Compound & Space group & System & Functional & Result \\
\hline
MgZnO$_2$(100) & Pmma & 10.6 Å slab & vdW-DF2 & IP 5.62 eV \\
Ca4Ga2N & I41/amd & - & r2SCAN meta-GGA & minimum optical phonon frequency ω$_{min}$ at the Γ point (imaginary modes negative) 51.07 cm⁻¹ \\